{"formula": "Ga2Al4AsSb5", "sg": "C2", "case": "Te substituting for Sb (site 2 of 5), 1 in 15", "xc": "r2SCAN+rVV10", "remark": "doubtful", "substitutional energy [eV]": 0.29}
{"formula": "MgGd3O", "sg": "R-3m", "case": "Li substituting for Mg, 1 in 6", "xc": "MACE-MPA-0 (machine-learned potential)", "substitutional energy [eV]": 0.68}
{"formula": "KNaTl2Br4", "sg": "P2/m", "case": "In substituting for Tl (site 1 of 2), 1 in 8", "xc": "r²SCAN", "substitutional energy [eV]": 0.54}
{"formula": "BaAu12", "sg": "C2/m, #12", "case": "gold-site cadmium (site 2 of 3), 1 out of 24", "xc": "PET-MAD-S 1.6 (machine-learned potential)", "substitutional energy [eV]": -0.52}
{"formula": "Co2FeAl", "sg": "Fm-3m", "case": "Cu substituting for Co, 1 in 16", "xc": "SevenNet-0 (machine-learned potential)", "substitutional energy [eV]": 0.89}
{"formula": "La2Zn3GaGe4", "sg": "C222, #21", "case": "lanthanum-site strontium, 1 out of 6", "xc": "GAM", "remark": "doubtful: it includes the strain energy of another functional's geometry", "substitutional energy [eV]": 0.80}
{"formula": "YPd5Si", "sg": "P4/mmm, #123", "case": "palladium-site copper (12-fold site), 1 out of 20", "xc": "AM05", "remark": "doubtful: it includes the strain energy of another functional's geometry", "substitutional energy [eV]": 1.07}
{"formula": "UOS", "sg": "P4/nmm, #129", "case": "sulfur-site phosphorus, 1 out of 8", "xc": "PET-OMat-S (machine-learned potential)", "substitutional energy [eV]": 1.55}
{"formula": "rock-salt HfN", "case": "hafnium-site magnesium, 1 out of 27", "xc": "MACE-MPA-0 (machine-learned potential)", "substitutional energy [eV]": 0.87}
{"formula": "RhZn7", "sg": "Fm-3m, #225", "case": "rhodium-site platinum, 1 out of 4", "xc": "r²SCAN", "substitutional energy [eV]": -0.06}
{"formula": "Ir2Si", "sg": "Pnma, #62", "case": "silicon-site arsenic, 1 out of 8", "xc": "r²SCAN", "substitutional energy [eV]": 2.02}
{"formula": "GaAl7As4Sb4", "sg": "R3m, #160", "case": "antimony-site tin (site 2 of 4), 1 out of 12", "xc": "vdW-DF-cx", "remark": "doubtful: it includes the strain energy of another functional's geometry", "substitutional energy [eV]": 0.68}
{"formula": "L12 NbRu3", "case": "niobium-site arsenic, 1 out of 8", "xc": "HSE", "remark": "doubtful", "substitutional energy [eV]": 1.59}
{"formula": "Rh2Ga2Ge", "sg": "P-3m1, #164", "case": "gallium-site lead, 1 out of 12", "xc": "HSE", "substitutional energy [eV]": 1.06}
{"formula": "Cd3Zn5S5Se3", "sg": "Pm, #6", "case": "selenium-site iodine (next to 3 Cd and 1 Zn), 1 out of 6", "xc": "r²SCAN", "substitutional energy [eV]": 1.95}
{"formula": "lacunar spinel V4AlS8", "sg": "F-43m, #216", "case": "sulfur-site selenium (4-fold site), 1 out of 16", "xc": "r²SCAN", "substitutional energy [eV]": -1.20}